Calculated properties

formula, symmetry, case, method, remark, result
Si, "Fd3̄m, #227", "(310) surface, 18.1 Å slab with stepped termination, surface cell a = 10.18 Å, b = 10.18 Å, γ = 115°, one of its two surfaces, Si site at depth 0.70 Å from the outermost atom", r²SCAN, -, QTAIM atomic charge -0.02 e; minimum Si-Si distance 2.469 angstrom
TiC, "Fm3̄m, #225", "(210) surface, one face of the 15.5 Å slab cut with a step profile, in-plane cell lengths 4.33 and 9.68 Å, Ti lying 1.09 Å inward of that face's outermost atom", r²SCAN, may depend on the slab's thickness, QTAIM atomic charge 1.10 e; minimum Ti-C distance 1.937 angstrom
Bi, "R3̄m, #166", "(101̄1) surface, A7 structure, 18.7 Å slab, vicinal (stepped) face in a 9.06 Å by 9.80 Å cell with 62° included angle, one of the two slab surfaces, Bi atom 0.19 Å deep relative to the outermost atom", r²SCAN, may depend on the slab's thickness, QTAIM atomic charge -0.04 e; minimum Bi-Bi distance 3.049 angstrom
NiSi, Pnma, "(100) surface, MnP-type structure, axes b < a < c, 15.3 Å slab, with a stepped cut in a cell of 6.49 × 6.49 Å at 118°, on one of the slab's two faces, for the Si atom 0.41 Å below the outermost atom", r²SCAN, may depend on the slab's thickness, QTAIM atomic charge 0.19 e; minimum Si-Ni distance 2.223 angstrom
Pt₂Si, "I4/mmm, #139", "(110) surface, uppermost Si in a slab model cut with steps, 16.7 Å thick, lateral cell dimensions 5.58 by 5.96 Å", r²SCAN, -, QTAIM atomic charge 1.38 e; minimum Si-Pt distance 2.331 angstrom
AlP, "F4̄3m, #216", "(111) surface, 19.0 Å slab with stepped termination, surface cell a = 7.74 Å, b = 7.74 Å, γ = 60°, one of its two surfaces, P site at depth 0.74 Å from the outermost atom", r²SCAN, may depend on the slab's thickness, QTAIM atomic charge -1.98 e; minimum P-Al distance 2.325 angstrom
Ir, "Fm3̄m, #225", "(210) surface, 15.5 Å slab, stepped termination, surface cell 4.71 × 7.19 Å with a 77° angle, Ir atom 0.77 Å below the topmost atom", r²SCAN, -, QTAIM atomic charge -0.02 e; minimum Ir-Ir distance 2.619 angstrom
MoP, "P6̄m2, #187", "(0001) surface, WC-type structure, 15.9 Å slab, cut between atomic planes 1.59 Å apart, with P outermost on one side and Mo on the other, reconstructed in a cell of 6.47 × 6.47 Å at 60°, on the side cut with P outermost, for the outermost P atom", r²SCAN, -, QTAIM atomic charge -0.39 e; minimum P-Mo distance 2.435 angstrom
ZrC, "Fm3̄m, #225", "(210) surface, uppermost Zr in a slab model cut with steps, 15.8 Å thick, lateral cell dimensions 4.71 by 10.54 Å", r²SCAN, -, QTAIM atomic charge 1.87 e; minimum Zr-C distance 2.156 angstrom